Calculations on Ag at the Mg position (14-fold site) in Sn2Mg6Ba [P4/mmm, #123] (on 1 of 24 sublattice sites) with rev-vdW-DF2 yield a density of states within about 0.4 eV of the Fermi level of 0.317 states/eV per atom. With HSE06, we obtain for SnAu2Ag [Cmc21, #36] a density of states within about 0.4 eV of the Fermi level of 0.240 states/eV per atom. Calculations on a neutral Ge vacancy in Pd6Ge2S [P31m] (27-atom cell) with vdW-DF-cx yield a density of states within about 0.4 eV of the Fermi level of 0.351 states/eV per atom. Calculations on a neutral vacancy on the Au sublattice in InAg2Au [P-3m1, #164] (supercell size: 36 atoms) with r2SCAN+SOC (remark: doubtful) yield a density of states within about 0.4 eV of the Fermi level of 0.275 states/eV per atom. Calculations on a neutral Co interstitial in Al2Co2Ge [P-3m1, #164] (supercell size: 30 atoms) with AM05 yield a density of states within about 0.4 eV of the Fermi level of 0.533 states/eV per atom. With r²SCAN, we obtain for TmFe4Cu3O12 [Im-3] a density of states within about 0.4 eV of the Fermi level of 0.486 states/eV per atom, a spin polarisation near the Fermi level of -46.61 % and a largest spin moment on one atom of 3.163 μB. With r²SCAN, we obtain for Al5N4As [Cm] a density of states within about 0.4 eV of the Fermi level of 0.089 states/eV per atom. With r2SCAN+rVV10+SOC, we obtain for Ta2LaKO6 [Fm-3m, #225] a density of states within about 0.4 eV of the Fermi level of 0.279 states/eV per atom. Calculations on Zr2PS2 [R-3m, #166] with rVV10 yield a density of states within about 0.4 eV of the Fermi level of 0.357 states/eV per atom. With r2SCAN+D3(BJ), we obtain for Bi at the W position (next to 1 S and 5 Se) in W3TaS3Se5 [P1, #1] (on 1 of 6 sublattice sites) a density of states within about 0.4 eV of the Fermi level of 0.409 states/eV per atom. Calculations on Si at the Al position (site 3 of 3) in Al4Pd3Ca2Ge [P-4m2, #115] (25% Si-doped) with HSE06 yield a density of states within about 0.4 eV of the Fermi level of 0.367 states/eV per atom. With r²SCAN, we obtain for neutral Mn on the Ti site in FeMnTi2 [Fm-3m, #225] (supercell size: 32 atoms) (remark: doubtful) a density of states within about 0.4 eV of the Fermi level of 0.828 states/eV per atom, a spin polarisation near the Fermi level of -45.89 %, a net spin moment of the cell of 14.03 μB and a largest spin moment on one atom of 3.428 μB.